Computed values

Within DFT-r2SCAN, V_O defect in the interface region of a-Al$_2$O$_3$ on a-InGaZn$_4$O$_7$ (1.9 Å into the amorphous Al2O3 from interface 1, at a site bonded to 4 Al) (remark: one site in one model; shallow levels aren't counted; a lower structure may be missing) is found to have a q for E$_{VBM}$ ≤ E$_F$ ≤ E$_{CBM}$ in a-InGaZn$_4$O$_7$ of 2 e. the gas-phase ion-pair formation e⁻ + AlClBr2 → AlClBr⁺ + Br⁻ + e⁻ was studied in ωB97M-V//ωB97X-D3(BJ) (remark: not checked against measurements), where its 0 K thermochemical limit for the reaction equals 8.57 eV. Within transition-state theory on ωB97M-V//r²SCAN+rVV10, the reaction O-H* + Zr(NMe2)4 → O-Zr(NMe2)3* + HNMe2 (Zr(NMe2)4 = tetrakis(dimethylamido)zirconium) at a full inhibitor layer of (dimethylamino)trimethylsilane (bound by SiMe3(NMe2) + H* → SiC3H9* + C2H7N; 3.0 per nm²) on hydroxylated m-ZrO$_2$($\bar{1}$11) with 4.5 bridging OH/nm² (1.33 nm² cell, gas at 10 Pa) (remark: not checked against measurements; a higher saddle may lie on the way; no saddle was found; the products lie above the transition state; with estimated vibrations) is found to have a log10 of the reaction probability at 250 °C of -37.0. Within PBEsol on HSE06 geometries, H$_\text{i}$–Ge$_\text{Si}$ in diamond cubic silicon (charge 0, spin 1/2, about C3v symmetry) (remark: this charge is never the stable one; probably depends on the cell's size) is found to have a N↑ − N↓ summed over all Ge atoms of 0.12 electrons, a N↑ − N↓ summed over all H atoms of 0.05 electrons and a N↑ − N↓ summed over all Si atoms of 0.84 electrons. The V$_\text{Ga}$ defect in cubic gallium phosphide (charge -3, atom: Ga with 4 P at 2.31 to 2.39 Å, 3.8 Å from the defect) was studied in r²SCAN ΔSCF (remark: such values missed their lab check, which had only other elements), where its Ga 2p core-level shift (CLS) referenced to the ideal bulk crystal equals -1.02 eV, its Ga 2p initial-state CLS vs. defect-free bulk equals -1.01 eV and its core-hole screening component of the gallium 2p XPS chemical shift vs. the defect-free crystal equals -0.01 eV. Within transition-state theory on PBE0-D3(BJ) on r²SCAN+rVV10 geometries, one HCl molecule in phosphosilicate glass with one P to eight Si (modelled as Si32P4O74) (remark: not checked against measurements; the glass is a bond-switching model; may hold only below about 10^5 Pa; for the intact gas, which may also react with the glass; uncertain by an order of magnitude or more; a real film may be far more permeable; in some cells a lower path may be missing) is found to have a decadic logarithm of the gas permeability coefficient in mol/(m s Pa), low-concentration limit, 25 °C, median of 5 model cells of -35.1. Within r²SCAN on PBEsol geometries, randomly placed O atoms on C sites in WC (P-6m2) (2.9 per 100 lattice sites, or 6% of the C sites) is found to have an approx. W share of PDOS(E$_F$) of 98 %, an approx. C share of PDOS(E$_F$) of 1 % and an approx. O share of PDOS(E$_F$) of 0.0 %. Within r²SCAN with a full core hole, an O atom (of a hydroxyl; neighbours Ga at 1.96 Å (which has 5 O), In at 2.09 Å (6 O); H at 1.008 Å; 1.01 Å from the defect) at interstitial H (charge +1; as a hydroxyl; nearest metals Ga at 2.5 Å, Ga at 2.7 Å, In at 2.7 Å, In at 2.7 Å and Ga at 2.8 Å) in amorphous indium gallium oxide with an atomic In:Ga ratio of 1:1 (1 eV broadening, energy scale calibrated to ZnO's measured peak) (remark: such values missed their lab check; a learned potential made the glass) is found to have a photon energy at which the O K-edge absorption cross section first reaches 0.25 Mb of 533.18 eV, an O K-edge XAS centroid (528–548 eV) of 539.74 eV, a location of the 1st of 2 maxima in the O K-edge absorption cross-section of 534.7 eV and an O K-edge NEXAFS peak energy (2nd peak out of 2) of 539.5 eV. the elementary step CHCHCHCHCCH* → CHCHCH* + CHCCH* on Si-terminated PtSi(011) (b < a < c setting) was studied in r²SCAN+rVV10//rev-vdW-DF2 (remark: the same calculation in rev-vdW-DF2 missed its lab check), where its E$_{TS}$ − E$_{IS}$, with the adsorbed reactant as initial state equals 1.52 eV. Within DFT-r2SCAN, an O atom (bonded to 1 In, 2 Ga and 1 Zn; 3.54 Å from the defect) at interstitial H (charge -1; as H on metal; nearest metals Ga at 1.6 Å, In at 2.7 Å, Ga at 2.7 Å, Ga at 2.9 Å and Zn at 2.9 Å) in low-density amorphous InGaZnO$_4$ (5.24 g/cm³) (remark: not checked against measurements; a learned potential made the glass; usually not the lowest form at this charge; without the cell's charged background, about 0.2 eV higher per unit of positive charge; with the core hole its sign may differ) is found to have an O 1s binding energy shift without final-state effects, relative to the O average in the defect-free film of 0.29 eV and an O 1s binding energy shift in the initial-state approximation, relative to the same atom without the defect of -0.26 eV. Within ωB97X-D3(BJ), the gas-phase reaction MoH2Cp2 + HOSiH2OSiH2OH → MoH(OSiH2OSiH2OH)Cp2 + H2 (second reactant: a molecular model of a pair of neighbouring silanols; surface modeled: silica) is found to have a molar activation entropy from infinitely separated reactants along the singlet reaction path at 1 bar and 298 K of -186.0 J/(mol K) and a zero-point energy of the singlet transition state relative to the separated reactants of -6.1 kJ mol⁻¹. Within transition-state theory on optB88-vdW//r²SCAN+rVV10, the reaction GaCl3 → GaCl2* + Cl* at a full inhibitor layer of (dimethylamino)trimethylsilane (bound by SiMe3(NMe2) → SiC5H14N* + ½ H2; 2.0 per nm²), less one molecule per cell, on Mo(110) (clean surface) (1.54 nm² cell, gas at 10 Pa) (remark: not checked against measurements; an upper limit; with estimated vibrations) is found to have a log10 of the reaction probability at 250 °C of 0.0.